{"compound": "Mn2BiO5", "space_group": "Pbam", "method": "optB88-vdW", "remark": "in its own antiferromagnetic order", "net magnetization [μB per atom]": 0.00}